Simulation summary

crystal  symmetry  case  theory  remark  result
monoclinic CsFO7P2Si  P21, No. 4  temp. 600 K  r2SCAN meta-GGA  -  median mean free path Λ of thermal energy carriers 1.5 nm; median vg (heat carriers) 2.0 km/s; median phonon lifetime (heat-carrying modes) 0.69 ps
rhombohedral bismuth iron scandium oxide (BiFe2ScO6)  R3, No. 146  -  r2SCAN+U  -  rms displacement of O along c at 298 K 0.085 Å; √⟨u_⊥c²⟩ of O at 298 K 0.078 Å
KYS2  R-3m  at 300 K  r2SCAN+rVV10  -  lattice heat conductivity 5.8 W m⁻¹ K⁻¹; kL (no isotope scattering) 5.8 W m⁻¹ K⁻¹; lattice thermal conductivity κL for 100 nm grains 4.3 W m⁻¹ K⁻¹; lattice heat diffusivity 3.8 mm²/s; CV/V 1.52 MJ/(m³ K); heat-capacity-weighted anharmonic phonon linewidth as a percentage of frequency 1.2
triclinic magnesium indium tungsten oxide (Mg2InWO6)  P1, No. 1  -  r2SCAN+U and HSE06  -  ωLO,max 809 cm-1
rhombohedral Fe2NiO12P3  R-3c, No. 167  -  r2SCAN+U  -  vibrational free energy at 50 K 86 meV per atom; vibrational free energy at 100 K 84 meV per atom; vibrational free energy at 200 K 76 meV per atom; vibrational free energy at 298 K 62 meV per atom; vibrational free energy at 600 K -14 meV per atom; vibrational free energy at 1000 K -167 meV per atom
hexagonal neodymium manganese gallium sulfide (Nd3MnGaS7)  P63, No. 173  -  HSE06 hybrid DFT  -  ion-clamped dielectric constant 6.46; index of refraction (n) 2.54; birefringence Δn 0.032; sub-gap reflectivity R 0.190; electronic polarizability volume 41.2 Å³ per formula unit
rhombohedral calcium gallium tin oxide (CaGa2SnO6)  R-3, No. 148  mobile holes (h⁺)  HSE06+SOC  -  maximum power factor per unit relaxation time (PF/τ) at 300 K 57 ×10¹⁰ W/(m K² s); maximum power factor per unit relaxation time (PF/τ) at 600 K 60 ×10¹⁰ W/(m K² s); maximum power factor per unit relaxation time (PF/τ) at 900 K 56 ×10¹⁰ W/(m K² s)
Cu2Al2Se3S  C2  -  r2SCAN+SOC  -  thermoelectric power of the undoped crystal at 900 K with density-of-states scattering -915 uV/K
orthorhombic hafnium germanide (Hf5Ge4)  Pnma, No. 62  -  r2SCAN meta-GGA  -  vibrational free energy at 50 K 28 meV per atom; vibrational free energy at 100 K 24 meV per atom; vibrational free energy at 200 K 3 meV per atom; vibrational free energy at 298 K -29 meV per atom; vibrational free energy at 600 K -169 meV per atom; vibrational free energy at 1000 K -415 meV per atom
hexagonal Pr-Pd-In compound PrPdIn  P-62m, No. 189  -  r2SCAN meta-GGA  -  ρ (I ∥ a) at 300 K 100 μΩ cm; electrical resistivity along the c axis at 300 K 49 μΩ cm
monoclinic CuO7P2Pd  C2/c, No. 15  -  r2SCAN meta-GGA  -  RMS atomic displacement (P, a axis, 298 K) 0.069 Å; √⟨u_b²⟩ of P at 298 K 0.081 Å; rms displacement of P along c at 298 K 0.073 Å; RMS atomic displacement (O, a axis, 298 K) 0.086 Å; √⟨u_b²⟩ of O at 298 K 0.109 Å; rms displacement of O along c at 298 K 0.100 Å
monoclinic AsBe2P3Sn2  C2, No. 5  mobile holes (h⁺)  HSE06+SOC  -  peak relaxation-time-normalized power factor at 300 K with S at least 100 μV K⁻¹ in absolute value 6.2 ×10¹⁰ W/(m K² s); peak relaxation-time-normalized power factor at 600 K with S at least 100 μV K⁻¹ in absolute value 29 ×10¹⁰ W/(m K² s)
trigonal calcium silver telluride (CaAg2Te2)  P-3m1, No. 164  mobile holes (h⁺)  HSE06+SOC  -  thermopower at 900 K for a doping level of 1e+18 cm⁻³ 607 uV/K; thermopower at 900 K for a doping level of 1e+19 cm⁻³ 412 uV/K; thermopower at 900 K for a doping level of 1e+20 cm⁻³ 232 uV/K; thermopower at 900 K for a doping level of 1e+21 cm⁻³ 83 uV/K
monoclinic silver nickel rhodium fluoride (Ag2NiRhF8)  P2/m, No. 10  -  r2SCAN+U  -  average phonon wavenumber 249 cm-1; ΘD from the first moment of the phonon DOS 477 K; largest gap in the phonon spectrum 32 cm-1; phonon zero-point energy EZP 46.2 meV per atom; specific isochoric heat capacity cv at T = 298 K 0.488 J/g·K
Sr3Mn2O6  R-3c  at 300 K  r2SCAN+U  -  lattice thermal conductivity κL in the a direction 5.0 W m⁻¹ K⁻¹; κL along b 5.0 W m⁻¹ K⁻¹; lattice part of the thermal conductivity along c 7.3 W m⁻¹ K⁻¹
tetragonal silver ruthenium oxide (AgRuO4)  I41/a, No. 88  -  r2SCAN meta-GGA  -  Ag-projected mean phonon frequency 79 cm-1; Ru-projected mean phonon frequency 244 cm-1; O-projected mean phonon frequency 395 cm-1
orthorhombic terbium manganese oxide (TbMnO3)  Pnma, No. 62  temp. 300 K  r2SCAN+U  -  wavenumber below which vibrational modes carry 50% of the heat current 67 cm-1; wavenumber below which vibrational modes carry 90% of the heat current 325 cm-1
hexagonal Ba-Au compound BaAu2  P6/mmm, No. 191  electrons in the conduction band  r2SCAN+SOC  The undoped crystal's own electrons and holes change the coefficient by 10 μV/K or more up to 10²¹ per cm³ at 300 K, up to 10²¹ at 600 K and up to 10²¹ at 900 K, and the second set's often at heavier doping and lower temperature too. Those values hang on the overlap, and on giving electrons and holes the same relaxation time. r2SCAN can close a real gap. HSE06 gives these bands no gap  maximum power factor per unit relaxation time (PF/τ) at 300 K 1.7 ×10¹⁰ W/(m K² s); maximum power factor per unit relaxation time (PF/τ) at 600 K 5.5 ×10¹⁰ W/(m K² s); maximum power factor per unit relaxation time (PF/τ) at 900 K 10 ×10¹⁰ W/(m K² s)
Cd2ZnTe2Se  Cmc21  -  r2SCAN+rVV10  -  phonon cutoff frequency 223 cm-1; highest LO phonon frequency at Γ 223 cm-1; average phonon wavenumber 117 cm-1; ΘD from the first moment of the phonon DOS 225 K; largest gap in the phonon spectrum 0 cm-1; phonon zero-point energy EZP 21.8 meV per atom
Cu2TiTe3  C2/m  -  r2SCAN+SOC  The undoped crystal's own electrons and holes change the coefficient by 10 μV/K or more up to 10²⁰ per cm³ at 300 K, up to 10²⁰ at 600 K and up to 10²⁰ at 900 K, and the second set's often at heavier doping and lower temperature too. Those values hang on the overlap, and on giving electrons and holes the same relaxation time. r2SCAN can close a real gap. HSE06 gives these bands a gap of 0.32 eV  ni at 300 K 2.9e+19 per cm³; ni at 600 K 8.5e+19 per cm³; ni at 900 K 1.7e+20 per cm³
Ruddlesden-Popper Ca3O7Ru2  -  temp. 300 K  r2SCAN meta-GGA  -  median mean free path Λ of thermal energy carriers 42 nm; median vg (heat carriers) 3.5 km/s; median phonon lifetime (heat-carrying modes) 9.9 ps
LaPdAg  Pnma  -  r2SCAN meta-GGA  -  resistivity temperature coefficient α at 300 K 0.34 % per K; specific electrical resistance at 77 K 6.1 μΩ cm; resistivity of a 8 nm nanowire along the most favorable of the three axes at 300 K 41 μΩ cm; current-weighted electron mean free path at 300 K 7.7 nm; Drude momentum relaxation time at 300 K 14 fs; electronic heat conductivity λe at 300 K by the Wiedemann–Franz–Lorenz law 25 W m⁻¹ K⁻¹
trigonal Te  P3121, No. 152  temp. 300 K  r2SCAN+rVV10  -  cubic anharmonic force as a percentage of the harmonic force at classical thermal displacements 21; percentage share of four-phonon interactions in the scattering of heat-conducting phonons 8; percentage contribution of tunneling to thermal conductivity 2
orthorhombic potassium zinc chloride (K2ZnCl4)  Pna21, No. 33  -  r2SCAN+rVV10  -  calculated band gap of the nonpolar reference structure 5.13 eV
rhombohedral SbSe3Si  R-3, No. 148  -  r2SCAN+rVV10  -  1D u_rms(Sb) at 298 K 0.138 Å; 1D u_rms(Si) at 298 K 0.115 Å; 1D u_rms(Se) at 298 K 0.126 Å
tetragonal hafnium germanide (Hf3Ge2)  P4/mbm, No. 127  -  r2SCAN meta-GGA  -  mean αL (100 K) 5.7 ppm/K; mean αL (200 K) 7.6 ppm/K; mean αL (300 K) 8.0 ppm/K; mean αL (400 K) 8.2 ppm/K; mean αL (500 K) 8.3 ppm/K; mean αL (700 K) 8.4 ppm/K
orthorhombic LaMgNO  Pca21, No. 29  -  r2SCAN meta-GGA  signs depend on the cell's orientation  Pockels tensor component r13 (electronic part) 0.49 pm/V; Pockels tensor component r51 (electronic part) 0.50 pm/V; Pockels tensor component r33 (electronic part) 1.20 pm/V; Pockels tensor component r23 (electronic part) 0.03 pm/V; Pockels tensor component r42 (electronic part) 0.02 pm/V
orthorhombic OSnSrTe  Pnma, No. 62  mobile holes (h⁺)  HSE06+SOC  -  thermopower at 300 K for a doping level of 1e+18 cm⁻³ 470 uV/K; thermopower at 300 K for a doping level of 1e+19 cm⁻³ 273 uV/K; thermopower at 300 K for a doping level of 1e+20 cm⁻³ 100 uV/K; thermopower at 300 K for a doping level of 1e+21 cm⁻³ 23 uV/K
monoclinic cesium thallium iodide (CsTlI4)  P21/c, No. 14  -  r2SCAN+rVV10  without LO-TO splitting  ω_max(Γ) 163 cm-1
Zn4V2O9  P-3c1  -  r2SCAN meta-GGA  without LO-TO splitting  ω_max(Γ) 796 cm-1
tetragonal lanthanum palladium oxide (La2PdO4)  P4/ncc, No. 130  -  r2SCAN meta-GGA  -  La-projected mean phonon frequency 132 cm-1; Pd-projected mean phonon frequency 178 cm-1; O-projected mean phonon frequency 375 cm-1
monoclinic platinum tin selenide (PtSnSe4)  C2/m, No. 12  -  HSE06+SOC  -  intrinsic S(600 K) along the σ_max axis 618 uV/K; intrinsic S(900 K) along the σ_max axis 418 uV/K; thermopower S at 600 K (undoped, direction of second-highest electrical conductivity) -308 uV/K; thermopower S at 900 K (undoped, direction of second-highest electrical conductivity) -187 uV/K; undoped Seebeck coefficient along the third-best conducting direction at 600 K -263 uV/K; undoped Seebeck coefficient along the third-best conducting direction at 900 K -125 uV/K